Relaxed structures from a DFT study of Ni on Ga's site at the Ga core of the perfect 60° dislocation in GaAs (F-43m)

They can include metastable forms and reference structures, such as a clean host or a free molecule. Learned potentials proposed many of the starting structures, and made any amorphous part.

The defect in the dipole's cell (As288Ga287Ni, net moment 3 μB), relaxed in r2SCAN:
576
Lattice="18.9511 -19.7375 -0.8986 22.6495 19.7375 0.508 0 0 16.0337" pbc="T T T"
As 24.823 -0.434 -0.228
As 23.016 -3.712 0.011
Ga 18.34 -2.889 -0.006
Ga 25.32 -2.872 0.014
Ga 23.18 -6.177 0.137
As 16.103 -3.757 0.084
As 20.645 -16.855 0.209
Ga 23.022 -16.018 0.202
As 23.186 -13.548 0.231
As 25.596 -10.274 0.224
Ga 20.939 -9.461 0.19
As 20.876 -6.998 0.157
As 27.955 -6.921 0.205
Ga 16.274 -6.198 0.22
As 30.335 -3.436 0.189
Ga 16.125 -16.033 0.269
As 16.279 -13.58 0.327
Ga 25.551 -12.763 0.251
Ga 18.584 -12.736 0.263
As 18.63 -10.282 0.261
Ga 27.945 -9.44 0.267
Ga 30.297 -5.993 0.272
Ga 14.082 -9.48 0.383
As 14.017 -7.059 0.389
Ga 11.647 -3.019 0.416
As 11.139 -0.644 0.385
As 11.794 -10.288 0.511
Ga 32.875 -2.738 0.495
Ga 9.477 -6.369 0.622
As 7.163 -7.048 0.727
As 9.472 -3.987 0.746
As 40.426 -0.434 0.664
As 33.502 -0.317 0.738
Ga 35.914 0.447 0.695
As 36.463 2.869 0.839
Ga 5.169 -2.854 0.877
Ga 1.197 0.446 1.047
Ga 32.14 3.972 1.009
Ga 34.449 7.045 0.962
As 5.708 -0.437 1.074
Ga 8.135 0.331 1.069
As 8.822 2.744 1.139
As 29.904 3.112 1.145
As 32.134 6.36 1.061
Ga 27.563 7.077 1.242
Ga 29.817 10.282 1.166
Ga 11.357 3.45 1.265
As 11.314 6.002 1.25
Ga 13.65 6.922 1.327
As 13.655 9.444 1.275
As 27.524 9.497 1.259
Ga 16 10.271 1.349
Ga 25.331 13.59 1.341
Ga 25.445 3.743 1.413
As 18.405 6.152 1.408
As 25.315 6.189 1.354
Ga 20.711 6.982 1.404
As 20.669 9.444 1.377
Ga 22.974 10.282 1.352
As 23.027 12.739 1.381
As 16.062 12.76 1.355
Ga 18.423 13.557 1.398
As 25.502 16.042 1.421
As 14.447 -0.546 1.543
As 16.253 2.832 1.461
As 23.211 2.86 1.504
Ga 18.554 3.685 1.491
As 18.62 16.022 1.459
Ga 20.995 16.866 1.467
As 21.364 -0.442 1.75
Ga 16.676 0.382 1.666
Ga 23.62 0.42 1.732
As 28.275 -0.357 1.774
As 19.522 -3.72 2.023
Ga 21.797 -2.884 1.985
As 26.604 -3.657 2.063
Ga 14.935 -2.932 2.071
Ga 28.948 -2.771 2.121
Ga 30.269 0.905 2.067
Ga 19.538 -16.018 2.223
Ga 22.041 -12.73 2.24
As 22.092 -10.267 2.221
Ga 24.422 -9.455 2.223
As 17.425 -7.015 2.227
As 24.389 -6.978 2.16
Ga 19.704 -6.176 2.154
Ga 26.714 -6.139 2.186
As 17.202 -16.881 2.26
As 19.711 -13.561 2.262
Ga 15.186 -12.729 2.346
As 29.113 -10.318 2.292
Ga 17.491 -9.46 2.273
As 31.474 -6.887 2.307
As 15.206 -10.295 2.375
Ga 12.875 -6.266 2.411
As 12.752 -3.853 2.399
Ga 10.646 -9.52 2.539
Ga 33.852 -6.122 2.454
As 34.013 -3.637 2.506
As 10.617 -7.123 2.599
Ga 36.45 -2.861 2.57
As 36.97 -0.431 2.688
Ga 39.353 0.423 2.678
Ga 6.075 -6.205 2.755
Ga 8.462 -3.095 2.793
Ga 32.571 0.732 2.787
As 6.158 -3.774 2.856
Ga 35.465 3.791 2.863
As 35.543 6.212 2.945
As 2.269 -0.412 3.046
As 33.173 3.087 2.982
As 9.049 -0.728 3.096
Ga 4.647 0.441 3.075
As 5.202 2.871 3.105
Ga 7.652 3.622 3.137
Ga 30.999 7.117 3.089
As 30.97 9.519 3.147
Ga 28.761 3.906 3.167
As 7.758 6.114 3.161
As 28.72 6.313 3.228
Ga 10.137 6.89 3.233
As 12.668 2.704 3.308
As 24.114 9.457 3.349
Ga 12.483 10.319 3.257
Ga 26.396 10.308 3.28
As 26.426 12.744 3.329
Ga 13.148 0.233 3.426
As 26.598 2.915 3.423
Ga 14.988 3.634 3.422
As 14.878 6.121 3.354
As 21.883 6.16 3.413
Ga 17.205 6.966 3.398
Ga 24.162 7.008 3.362
As 17.178 9.444 3.362
Ga 19.507 10.264 3.381
As 19.57 12.73 3.399
Ga 21.9 13.565 3.395
Ga 24.431 16.892 3.44
As 19.766 2.857 3.521
Ga 22.039 3.704 3.493
As 22.096 16.024 3.461
As 17.9 -0.448 3.719
Ga 20.159 0.41 3.712
Ga 27.043 0.498 3.725
As 24.824 -0.433 3.78
As 23.016 -3.71 4.02
Ga 18.339 -2.883 4.005
Ga 25.321 -2.871 4.023
Ga 23.183 -6.174 4.15
As 16.103 -3.756 4.094
As 20.645 -16.858 4.219
Ga 23.024 -16.022 4.216
As 23.189 -13.555 4.246
As 25.605 -10.275 4.24
Ga 20.93 -9.451 4.231
As 20.876 -6.992 4.171
As 27.957 -6.921 4.215
Ga 16.273 -6.196 4.232
As 30.336 -3.435 4.198
Ga 16.126 -16.034 4.278
As 16.279 -13.58 4.336
Ga 25.553 -12.765 4.261
Ga 18.584 -12.74 4.276
As 18.627 -10.285 4.276
Ga 27.951 -9.44 4.279
Ga 30.298 -5.993 4.281
Ga 14.076 -9.48 4.395
As 14.016 -7.059 4.399
Ga 11.647 -3.02 4.425
As 11.14 -0.645 4.393
As 11.791 -10.288 4.521
Ga 32.875 -2.738 4.503
Ga 9.478 -6.37 4.631
As 7.164 -7.048 4.735
As 40.426 -0.435 4.673
As 33.502 -0.317 4.747
Ga 35.913 0.447 4.704
As 9.472 -3.987 4.754
As 36.463 2.869 4.848
Ga 5.169 -2.852 4.885
Ga 32.14 3.972 5.018
Ga 34.448 7.044 4.971
As 5.707 -0.434 5.082
Ga 8.135 0.332 5.077
Ga 1.198 0.445 5.057
As 8.821 2.745 5.147
As 32.134 6.36 5.07
As 29.903 3.113 5.153
Ga 29.82 10.282 5.174
Ga 11.357 3.45 5.274
As 11.313 6.002 5.259
Ga 13.649 6.922 5.335
Ga 27.564 7.077 5.25
As 13.653 9.444 5.284
As 27.526 9.497 5.268
Ga 25.331 13.591 5.35
Ga 25.446 3.744 5.421
As 18.405 6.152 5.416
As 25.315 6.189 5.362
Ga 20.711 6.982 5.412
As 20.669 9.444 5.385
Ga 15.998 10.271 5.358
Ga 22.974 10.282 5.361
As 23.027 12.739 5.39
As 16.062 12.76 5.363
Ga 18.422 13.557 5.406
As 25.502 16.044 5.429
As 16.253 2.834 5.47
As 23.211 2.861 5.513
Ga 18.554 3.686 5.499
As 18.62 16.021 5.468
Ga 20.995 16.865 5.476
As 14.447 -0.545 5.552
Ga 16.675 0.384 5.675
Ga 23.62 0.421 5.74
As 21.364 -0.442 5.758
As 28.274 -0.357 5.782
As 19.522 -3.719 6.033
Ga 21.796 -2.883 5.995
As 26.604 -3.657 6.072
Ga 14.935 -2.931 6.08
Ga 28.948 -2.771 6.13
Ga 30.269 0.906 6.075
Ga 19.539 -16.019 6.232
As 22.093 -10.266 6.247
Ga 24.422 -9.455 6.235
As 17.425 -7.015 6.238
As 24.388 -6.978 6.171
Ga 19.703 -6.174 6.171
Ga 26.714 -6.139 6.195
As 17.202 -16.882 6.269
As 19.712 -13.562 6.274
Ga 22.041 -12.73 6.253
As 29.112 -10.318 6.305
Ga 17.492 -9.46 6.288
As 31.474 -6.887 6.316
Ga 15.186 -12.729 6.356
As 15.207 -10.295 6.385
Ga 12.876 -6.265 6.422
As 12.752 -3.853 6.409
Ga 33.852 -6.122 6.463
As 34.013 -3.637 6.514
Ga 10.649 -9.52 6.551
As 10.618 -7.122 6.608
Ga 36.45 -2.861 6.579
As 36.97 -0.431 6.696
Ga 39.353 0.423 6.687
Ga 6.075 -6.205 6.763
Ga 8.462 -3.095 6.801
Ga 32.571 0.732 6.795
As 6.159 -3.773 6.864
Ga 35.465 3.79 6.872
As 33.173 3.087 6.99
As 35.543 6.212 6.953
As 9.048 -0.727 7.104
As 2.269 -0.412 7.056
Ga 4.647 0.442 7.087
As 5.202 2.871 7.119
Ga 7.652 3.622 7.147
Ga 31 7.118 7.098
Ga 28.761 3.906 7.175
As 7.758 6.113 7.172
As 28.72 6.314 7.237
Ga 10.137 6.89 7.243
As 30.972 9.519 7.157
As 12.668 2.704 7.316
Ga 12.482 10.318 7.268
Ga 26.396 10.307 7.287
As 26.426 12.743 7.337
Ga 13.148 0.233 7.435
As 26.598 2.915 7.432
Ga 14.988 3.635 7.431
As 14.878 6.122 7.363
As 21.883 6.16 7.421
Ga 17.205 6.966 7.406
Ga 24.162 7.007 7.37
As 17.178 9.444 7.37
As 24.114 9.457 7.357
Ga 19.507 10.264 7.389
As 19.57 12.73 7.407
Ga 21.9 13.565 7.404
Ga 24.431 16.892 7.45
As 19.765 2.857 7.529
Ga 22.039 3.703 7.501
As 22.096 16.024 7.47
As 17.899 -0.447 7.727
Ga 20.158 0.41 7.72
Ga 27.043 0.498 7.733
As 24.823 -0.434 7.788
As 23.016 -3.711 8.029
Ga 18.339 -2.883 8.015
Ga 25.32 -2.872 8.031
As 16.103 -3.756 8.103
As 20.645 -16.856 8.229
Ga 23.022 -16.016 8.23
As 20.874 -6.997 8.186
As 27.955 -6.921 8.224
Ga 16.275 -6.196 8.243
Ga 23.178 -6.176 8.162
As 30.335 -3.436 8.206
Ga 16.125 -16.033 8.287
As 16.28 -13.58 8.346
As 23.186 -13.545 8.262
Ga 25.551 -12.763 8.271
Ga 18.585 -12.738 8.288
As 18.63 -10.284 8.289
As 25.595 -10.274 8.255
Ga 20.94 -9.459 8.272
Ga 27.944 -9.44 8.292
Ga 30.297 -5.993 8.29
Ga 14.086 -9.479 8.409
As 14.018 -7.058 8.409
Ga 11.647 -3.019 8.434
As 11.139 -0.644 8.401
As 11.798 -10.287 8.534
Ga 32.875 -2.738 8.512
Ga 9.477 -6.369 8.639
As 7.163 -7.048 8.743
As 40.426 -0.435 8.682
Ga 35.914 0.447 8.712
As 9.472 -3.987 8.763
As 33.502 -0.317 8.755
Ga 5.169 -2.854 8.894
As 36.463 2.869 8.856
Ga 32.141 3.972 9.027
Ga 34.45 7.045 8.98
As 5.708 -0.438 9.091
Ga 8.135 0.331 9.086
Ga 1.198 0.445 9.066
As 32.135 6.361 9.079
As 8.822 2.744 9.156
As 29.904 3.112 9.162
Ga 29.817 10.282 9.182
Ga 11.357 3.45 9.282
As 11.314 6.002 9.267
Ga 13.65 6.922 9.343
Ga 27.563 7.076 9.258
As 13.655 9.444 9.292
As 27.524 9.496 9.276
Ga 25.445 3.742 9.43
As 18.405 6.152 9.424
As 25.314 6.188 9.371
Ga 20.711 6.982 9.421
As 20.669 9.444 9.394
Ga 16 10.271 9.366
Ga 22.974 10.282 9.369
As 23.027 12.739 9.398
As 16.062 12.76 9.372
Ga 18.423 13.557 9.415
Ga 25.331 13.59 9.358
As 25.502 16.042 9.438
As 16.252 2.834 9.478
As 23.21 2.859 9.521
Ga 18.554 3.686 9.508
As 18.62 16.022 9.476
Ga 20.995 16.865 9.484
As 14.447 -0.545 9.561
Ga 16.676 0.385 9.683
Ga 23.619 0.419 9.748
As 21.362 -0.442 9.766
As 28.274 -0.358 9.79
As 19.522 -3.721 10.042
Ga 21.795 -2.885 10.003
As 26.603 -3.659 10.079
Ga 14.936 -2.931 10.089
Ga 28.947 -2.772 10.139
Ga 30.268 0.905 10.085
Ga 19.538 -16.016 10.242
As 17.43 -7.017 10.247
As 24.384 -6.981 10.181
Ga 19.714 -6.18 10.197
Ga 26.711 -6.141 10.204
As 17.203 -16.881 10.278
As 19.715 -13.557 10.286
Ga 22.036 -12.701 10.269
As 29.115 -10.319 10.312
As 22.043 -10.232 10.337
Ga 17.517 -9.464 10.315
Ga 24.389 -9.461 10.251
As 31.474 -6.888 10.325
Ga 15.188 -12.727 10.366
As 15.22 -10.294 10.401
Ga 12.875 -6.265 10.431
As 12.752 -3.853 10.416
Ga 33.852 -6.122 10.471
As 34.013 -3.637 10.523
Ga 10.645 -9.52 10.558
As 10.617 -7.122 10.616
Ga 36.45 -2.862 10.587
As 36.97 -0.431 10.705
Ga 39.352 0.423 10.695
Ga 6.075 -6.206 10.772
Ga 8.462 -3.095 10.809
Ga 32.571 0.732 10.804
As 6.158 -3.775 10.873
Ga 35.466 3.791 10.881
As 33.174 3.087 10.999
As 35.545 6.213 10.963
As 9.049 -0.728 11.112
As 2.27 -0.413 11.064
Ga 4.649 0.44 11.093
As 5.205 2.867 11.125
Ga 30.998 7.116 11.106
Ga 7.654 3.623 11.155
Ga 28.76 3.903 11.184
As 7.759 6.114 11.18
As 28.718 6.311 11.245
As 30.968 9.518 11.164
As 12.668 2.705 11.324
Ga 10.137 6.889 11.251
Ga 12.484 10.318 11.276
Ga 26.395 10.307 11.296
As 26.426 12.743 11.345
Ga 13.148 0.234 11.443
As 26.596 2.91 11.441
Ga 14.988 3.635 11.439
As 14.878 6.122 11.371
As 21.882 6.159 11.43
Ga 17.205 6.966 11.415
Ga 24.161 7.007 11.379
As 17.178 9.444 11.379
As 24.113 9.456 11.365
Ga 19.508 10.264 11.398
As 19.571 12.73 11.416
Ga 21.9 13.565 11.412
As 19.765 2.857 11.537
Ga 22.039 3.703 11.51
As 22.096 16.024 11.478
Ga 24.432 16.891 11.458
As 17.899 -0.447 11.735
Ga 20.159 0.409 11.729
Ga 27.041 0.492 11.742
As 24.819 -0.44 11.797
As 23.008 -3.719 12.036
Ga 18.34 -2.882 12.022
Ga 25.318 -2.881 12.04
As 16.104 -3.756 12.11
As 20.646 -16.856 12.236
Ga 23.025 -16.019 12.232
As 20.872 -7.081 12.183
As 27.955 -6.922 12.232
Ga 16.276 -6.197 12.248
Ga 23.159 -6.195 12.166
As 30.335 -3.436 12.215
Ga 16.13 -16.029 12.295
As 23.188 -13.552 12.262
Ga 25.551 -12.762 12.277
Ga 18.591 -12.707 12.292
As 25.599 -10.273 12.256
As 18.733 -10.25 12.294
Ni 20.932 -9.435 12.252
Ga 27.946 -9.442 12.297
Ga 30.297 -5.994 12.298
As 16.288 -13.572 12.354
Ga 14.078 -9.48 12.413
As 14.017 -7.058 12.416
Ga 11.647 -3.019 12.442
As 11.14 -0.644 12.409
As 11.791 -10.288 12.539
Ga 32.875 -2.738 12.52
Ga 9.477 -6.369 12.647
As 40.426 -0.435 12.69
Ga 35.914 0.448 12.72
As 7.163 -7.048 12.752
As 9.472 -3.987 12.771
As 33.502 -0.317 12.764
Ga 5.17 -2.854 12.902
As 36.466 2.871 12.865
Ga 32.14 3.971 13.034
Ga 34.448 7.045 12.987
As 5.709 -0.438 13.099
Ga 8.136 0.332 13.094
Ga 1.197 0.445 13.074
As 32.134 6.36 13.087
As 8.823 2.744 13.164
As 29.903 3.112 13.171
Ga 29.817 10.282 13.191
Ga 11.358 3.45 13.29
As 11.314 6.002 13.276
Ga 27.563 7.076 13.267
As 13.655 9.444 13.301
As 27.524 9.496 13.284
Ga 25.445 3.741 13.439
As 18.405 6.152 13.433
As 25.314 6.187 13.379
Ga 13.65 6.922 13.352
Ga 20.711 6.982 13.429
As 20.669 9.444 13.402
Ga 16 10.271 13.374
Ga 22.973 10.281 13.377
As 23.027 12.738 13.407
As 16.062 12.76 13.38
Ga 18.423 13.557 13.423
Ga 25.331 13.59 13.366
As 25.503 16.042 13.446
As 16.253 2.833 13.487
As 23.21 2.858 13.529
Ga 18.554 3.685 13.517
As 18.62 16.022 13.484
Ga 20.995 16.865 13.492
As 14.446 -0.545 13.569
Ga 16.675 0.384 13.692
As 21.363 -0.443 13.775
As 28.274 -0.359 13.799
Ga 23.619 0.418 13.758
As 19.524 -3.726 14.043
Ga 21.796 -2.886 14.01
As 26.602 -3.66 14.089
Ga 14.935 -2.931 14.095
Ga 28.947 -2.773 14.146
Ga 30.269 0.905 14.092
Ga 19.537 -16.016 14.246
As 22.043 -10.24 14.165
Ga 24.388 -9.463 14.241
As 24.384 -6.983 14.183
Ga 19.715 -6.19 14.162
Ga 26.71 -6.142 14.21
As 17.202 -16.881 14.286
As 19.714 -13.557 14.285
Ga 22.037 -12.706 14.259
As 29.115 -10.319 14.319
Ga 17.512 -9.465 14.277
As 17.43 -7.017 14.251
As 31.474 -6.887 14.333
Ga 15.187 -12.727 14.37
As 15.216 -10.294 14.396
Ga 12.875 -6.265 14.437
As 12.752 -3.852 14.425
Ga 33.852 -6.122 14.48
As 34.013 -3.637 14.531
Ga 10.644 -9.52 14.565
As 10.617 -7.122 14.624
Ga 36.45 -2.861 14.595
As 36.97 -0.43 14.713
Ga 39.352 0.424 14.703
Ga 6.075 -6.206 14.78
Ga 8.461 -3.095 14.818
Ga 32.571 0.732 14.812
As 6.158 -3.775 14.881
Ga 35.466 3.791 14.888
As 33.173 3.087 15.007
As 35.544 6.213 14.969
As 9.048 -0.727 15.121
As 2.27 -0.412 15.072
Ga 4.649 0.44 15.101
As 5.205 2.868 15.132
Ga 30.998 7.117 15.115
Ga 7.654 3.623 15.163
Ga 28.761 3.906 15.193
As 7.759 6.114 15.187
As 30.968 9.519 15.173
As 12.668 2.704 15.333
As 28.719 6.313 15.254
Ga 10.137 6.889 15.259
Ga 12.484 10.318 15.284
Ga 26.395 10.307 15.304
As 26.598 2.914 15.449
Ga 14.988 3.635 15.448
As 14.878 6.122 15.38
As 21.882 6.159 15.438
Ga 17.205 6.966 15.423
Ga 24.161 7.007 15.387
As 17.178 9.444 15.387
As 24.113 9.456 15.374
Ga 19.508 10.264 15.406
As 19.571 12.73 15.424
As 26.426 12.743 15.354
Ga 21.9 13.565 15.42
Ga 13.147 0.234 15.451
As 19.765 2.856 15.546
Ga 22.039 3.702 15.518
As 22.096 16.024 15.486
Ga 24.431 16.891 15.465
As 17.901 -0.451 15.742
Ga 20.159 0.408 15.738
Ga 27.043 0.498 15.751
